Computed values

r2SCAN gives ThNa2TeO6 [P42, #77] a theoretical density of 6.05 g/cm3, an E_hull (compound itself excluded from the hull) of 71 meV/atom and an atomization energy per atom of 5.02 eV/atom.

r²SCAN+U gives CrF3 [R-3c] a theoretical density of 3.90 g/cm3 and an E_hull (compound itself excluded from the hull) of -209 meV/atom. In the lab, CrF3 (R-3c) shows a density of 3.8 g/cm³ (rhombohedral).

r2SCAN predicts that zinc-blende indium(III) phosphide [F-43m, #216] has a theoretical density of 4.70 g/cm3, an E_hull (compound itself excluded from the hull) of -281 meV/atom and an atomization energy per atom of 3.27 eV/atom. Measurements on it find a density of 4.8 g/cm³ (given as specific gravity) and a cohesive energy of 3.48 eV per atom.

PBE predicts that Zn7Sm2 [Cmcm, #63] has a theoretical density of 7.57 g/cm3, an E_hull (compound itself excluded from the hull) of 34 meV/atom and a N(E_F) of 0.38 per eV per atom.